Simulation summary

[r2SCAN meta-GGA] Pt4Sn in I4/m (remark: without LO-TO splitting): maximum zone-center phonon frequency (no LO-TO splitting) = 153 cm⁻¹